Computed values

compound  symmetry  case  functional  remark  result
gaseous Si(OMe)3(OPh)  -  name: trimethoxy(phenoxy)silane  ωB97M-V without VV10//ωB97X-D3(BJ)  not checked against measurements  mean static electronic polarizability 21.4 Å³
H2O2* → 2 OH* on Ni(111)  -  -  harmonic transition-state theory on optB88-vdW//rev-vdW-DF2  the same calculation in rev-vdW-DF2 missed its lab check on barriers; the saddle is mainly another motion than the bond's breaking  log10 of the forward rate constant in s⁻¹ (200 °C) 12.6; log10 of the forward rate constant in s⁻¹ (300 °C) 12.6; log10 of the forward rate constant in s⁻¹ (400 °C) 12.7; log10 of the backward rate constant in s⁻¹ (300 °C, per site at unit coverages) -17.6; log10 of the reaction probability per collision from the gas (300 °C) 0.0
dissociation of adsorbed CH3NCCH2 into CH2CNCH2* and H* on Al-terminated RuAl(100)  -  -  RPBE//rev-vdW-DF2  the barrier may be too low, as DFT didn't follow the whole path  activation barrier from the adsorbed reactant 1.00 eV; energy of the transition state relative to the gas-phase reactant -0.61 eV
gaseous MoCl3(NMe2)  -  name: trichloro(dimethylamido)molybdenum  B2GP-PLYP-D3(BJ)//ωB97X-D3(BJ)  not checked against measurements  vertical electron affinity 1.18 eV; adiabatic electron affinity 2.00 eV; anion vertical detachment energy 2.91 eV
two-atom system of uncharged Ti and Mn in free space  -  lowest state found, head-on (180° c.m. scattering), c.m. energies  scalar-relativistic r2SCAN  not checked against measurements  distance of closest approach (at 300 eV) 0.688 Å; distance of closest approach (at 1000 eV) 0.504 Å; distance of closest approach (at 3000 eV) 0.3376 Å
cubic BN  No. 216  diffusion of interstitial carbon, path: the lowest for long-range travel, charge 0  r²SCAN  a rival form or path lies close; not checked against measurements  lowest principal value of the saddle's elastic dipole less the ground state's orientation average (positive if it expands the crystal) -13.1 eV; middle principal value of the saddle's elastic dipole less the ground state's orientation average (positive if it expands the crystal) -8.9 eV; highest principal value of the saddle's elastic dipole less the ground state's orientation average (positive if it expands the crystal) 21.5 eV
one added water molecule (whole or as two hydroxyls) in amorphous Ga-Zn oxide (Ga:Zn = 2:1)  -  charge 0, as two hydroxyls, with O bonded to Zn at 1.98 Å, Zn at 2.31 Å, and O bonded to Ga at 1.91 Å, Zn at 1.98 Å  r²SCAN  a learned potential made the glass  highest harmonic wavenumber of the defect's atoms, with the host held 3512 cm-1; mean Bader charge of that O -1.30 e
the aqueous cleavage of the Si-N bond of Si(NH2)(OH)2-NHSiH3 (a cluster model of silicon nitride) by water (helped by H3PO4)  -  3 further explicit waters, etchant at 1 mol/L, associative path  LC-ωPBE-D3(BJ)/SMD//B3LYP-D4  this method missed its lab check  Gibbs energy of the third intermediate relative to the separated reactants (adduct, 25 °C) -28.3 kJ/mol; Gibbs energy of the fourth transition state relative to the separated reactants (Si-N breaks, 25 °C) -6.9 kJ/mol; Gibbs energy of the product complex relative to the separated reactants (25 °C) -53.0 kJ/mol
clean p(2×2)-reconstructed Si(100) surface with buckled dimers  -  etch step (*Si)2(*SiF)SiF → the surface without it + SiF2(g) (SiF2 leaving, with its neighbour's F; once the site has reacted with 1 F2), 1.18 nm² supercell  RPBE//r2SCAN+rVV10  r2SCAN+rVV10 missed its lab check on desorption; for the first to leave a perfect terrace; its electronic state is in doubt; other bonds change too  desorption energy of the gaseous product 0.95 eV
polar o-phase (Pca21) HfO2 (011) film with 5 layers of metal ions and vacuum on both sides  -  polar axis along c, clean surfaces  LDA on r2SCAN+rVV10 geometries  not checked against measurements; includes the effect of the field from its faces' net charge  excess energy per surface area (mean of both faces, relative to the crystal) 1.996 J/m²; energy relative to the bulk monoclinic (P21/c) phase 974.0 meV per cation
gas-phase reaction ZnCl2(OH2) → ZnCl2 + H2O  -  -  PBE0-D3(BJ)  -  Zn-O distance to the leaving ligand in the reactant 2.136 Å; total Wiberg-Mayer bond order to the leaving ligand 0.12; relaxed force constant of the bond that breaks 54 N/m; Bader charge on the leaving ligand in the reactant 0.06 e; electronic dissociation energy to unrelaxed fragments 71 kJ/mol
half-reaction [Sb(OH)4(H2O)2]⁺(aq) + 2 e⁻ → [Sb(OH)4]⁻(aq) + 2 H2O  -  -  DLPNO-CCSD(T)/CBS//B3LYP-D4 plus ωB97M-V/SMD solvation with no outer waters and a literature proton hydration energy  the same calculation in ωB97M-V/SMD missed its lab check; the method's mean absolute error on like measurements is 0.29 V  standard reduction potential vs SHE 0.42 V
amorphous indium gallium zinc oxide with an atomic ratio of In:Ga:Zn = 2:1:1  -  In atom (bonded to 5 O at 2.08 to 2.18 Å), sample 3, generated by quenching, no defect introduced  LAK on r2SCAN geometries  such values missed their lab check, which had only other elements; a learned potential made the glass  quadrupole coupling C_Q of ¹¹⁵In -145 MHz
CH3C(C)C(C)(CH3)O on Ru(0001)  -  -  optB88-vdW//rev-vdW-DF2  the same calculation in rev-vdW-DF2 missed its lab check  formation energy (against CH4(g), H2O(g) and H2(g)) 5.19 eV
orthorhombic TiSi2  No. 63  diffusion of interstitial fluorine, fastest diffusion direction [001], 1 bar F2, dilute limit assumed, compound formation neglected  RPBE + harmonic transition-state theory on rescaled r2SCAN geometries and vibrations  not checked against measurements  log10 of the permeability in atoms/(m s) (100 °C) 2.4; log10 of the permeability in atoms/(m s) (400 °C) 9.3; log10 of the permeability in atoms/(m s) (800 °C) 12.5
polar orthorhombic (Pca21) Hf0.5Zr0.5O2 with Be on 3.12% of the cation sites and compensating vacancies on 1.56% of the O sites  -  zero external stress, random alloy modelled by one Zr16Hf15BeO63 SQS  r2SCAN+rVV10  not checked against measurements  Hill bulk modulus 208 GPa; Hill shear modulus 105 GPa